Simulation summary

At the PBEsol level, Ta₃Nb₄VN₈ (Cm) shows a DOS near E_F (about ±0.4 eV) of 0.124 states/eV per atom.
At the PBE level, a (110)-oriented surface of CsCl-type HfCo (slab thickness = 11.2 Å) (remark: doubtful) shows a magnetic moment of 0.0 μ_B/atom.